{"formula": "Zn₂SSe", "sg": "Pmc2₁", "case": "neutral selenium-site vacancy (site 2 of 2), vs. pure elements, 32 atoms/cell", "xc": "PBEsol+D3(BJ)", "remark": "doubtful: it includes the strain energy of another functional's geometry", "E_f [eV]": 3.50}
{"formula": "TaRh₃", "sg": "P6₃/mmc", "case": "(0001) surface plane, 6.6 Å slab", "xc": "optB88-vdW", "density of states within about 0.2 eV of the Fermi energy [states/eV per atom]": 1.069}
{"formula": "Sc₃RuAg₂", "sg": "P4/mmm", "case": "(110) surface plane, 9.2 Å slab", "xc": "r2SCAN", "γ_surf [J m⁻²]": 1.47}
{"formula": "MgY₂S₃", "sg": "I4/mmm", "xc": "PBEsol", "bulk modulus K [GPa]": 93}
{"formula": "stannite copper zinc germanium sulfide", "sg": "I4̄2m", "case": "scandium substitutional on copper, on 1 of 8 sublattice sites", "xc": "HSE06", "remark": "doubtful: it includes the strain energy of another functional's geometry", "substitutional energy [eV]": -0.25}
{"formula": "Cs₂AgAuCl₂Br₄", "sg": "I4/mmm", "case": "iodine substitutional on chlorine, on 1 of 8 sublattice sites", "xc": "PET-OMat-S+D3(BJ) (machine-learned potential)", "substitutional energy [eV]": 0.65}
{"formula": "Co₃Zn₂Ge₂", "sg": "R3̄m", "case": "(0001) surface plane, 6.4 Å slab", "xc": "PBEsol", "density of states within about 0.2 eV of the Fermi energy [states/eV per atom]": 0.554}
{"formula": "Nb₄Co₄SiGe₃", "sg": "P4̄3m", "xc": "revTPSS", "effective mass of electrons [m_e]": 0.25}
{"formula": "Mg₂Cd₃STe₄", "sg": "Cm", "case": "(010) surface plane, 9.0 Å slab", "xc": "HSE06", "computed band-gap energy [eV]": 2.66}
{"formula": "stannite Cu2ZnSiTe4", "sg": "I-42m", "case": "Hg substituting for Cu, 25% Hg", "xc": "HSE06", "computed maximum bandgap in the neighbourhood of the Fermi energy [eV]": 0.719, "computed occupied-unoccupied gap [eV]": 0.000, "lab value": "undoped Cu2ZnSiTe4 (stannite, I-42m): band gap = 1.47 eV (300 K, direct)"}
{"formula": "B₄PN₃", "sg": "Imm2", "xc": "r2SCAN-L", "effective mass of electrons [m_e]": 0.47}
{"formula": "Ca₂Zn₇Al", "sg": "P4̄m2", "case": "scandium substitutional on calcium, on 1 of 8 sublattice sites", "xc": "r2SCAN", "substitutional energy [eV]": 0.10}
{"formula": "AgCu4AuSn2", "sg": "Amm2", "case": "Zn substituting for Ag, 1 in 4", "xc": "PET-MAD-S 1.6 (machine-learned potential)", "substitutional energy [eV]": -0.20}
{"formula": "Y₂MnNi₄P₃", "sg": "P4̄m2", "case": "iron substitutional on manganese, on 1 of 4 sublattice sites", "xc": "PBEsol", "substitutional energy [eV]": -0.15}
{"formula": "β-molybdenum digermanide", "case": "manganese substitutional on germanium, dopant: Mn, 25%", "xc": "HSE06", "density of states within about 0.4 eV of the Fermi energy [states/eV per atom]": 0.397, "degree of spin polarisation around EF [%]": 54.69, "net magnetic moment of the simulation cell (spin only) [Bohr magnetons]": 3.198, "largest on-site spin moment [Bohr magnetons]": 4.160}
{"formula": "M'-lutetium tantalate", "sg": "P2/c", "case": "molybdenum substitutional on lutetium, on 1 of 4 sublattice sites", "xc": "r2SCAN", "computed maximum bandgap in the neighbourhood of the Fermi energy [eV]": 2.159, "computed occupied-unoccupied gap [eV]": 1.955}
{"formula": "EuCoRuSi₂", "sg": "I4̄m2", "xc": "v2-sregTM", "net magnetization [Bohr magnetons per atom]": 1.35}
{"formula": "Sc₄RhPdGa₂", "sg": "R3̄m", "case": "tungsten substitutional on scandium (next to 4 Ga, 3 Pd and 1 Rh), on 1 of 16 sublattice sites", "xc": "r2SCAN", "cell parameter a [Å]": 4.604, "lattice parameter c [Å]": 23.49, "mean dopant–neighbour distance over the 8 closest atoms [Å]": 2.753, "ΔV/V (per-atom volumes) [%]": -0.332}
{"formula": "InGaNAs", "sg": "Pmm2", "case": "neutral indium-site vacancy, 32 atoms per supercell", "xc": "PBEsol", "density of states within about 0.4 eV of the Fermi energy [states/eV per atom]": 0.109}
{"formula": "Au₂InAl₃", "sg": "P4̄m2", "case": "neutral gold self-interstitial, 24 atoms per supercell", "xc": "r2SCAN", "density of states within about 0.4 eV of the Fermi energy [states/eV per atom]": 0.241}
{"formula": "Na₃CrO₄", "sg": "I4̄2m", "case": "(100) surface plane, 7.5 Å slab", "xc": "PBEsol", "net magnetization [Bohr magnetons per atom]": 0.12}
{"formula": "CuGaBr4", "sg": "I-4", "case": "neutral Ga vacancy, 30-atom cell", "xc": "HSE06", "average nearest-neighbor outward relaxation at the defect site [Å]": -0.043, "maximum host-atom displacement [Å]": 0.568}
{"formula": "HfSTe", "sg": "P3m1", "case": "sheet, 1 layer", "xc": "rVV10", "cleavage energy [J m⁻²]": 0.38}
{"formula": "TiCoGe", "sg": "Pnma", "case": "(100) surface plane, 9.2 Å slab", "xc": "HSE06", "workfunction [eV]": 2.87}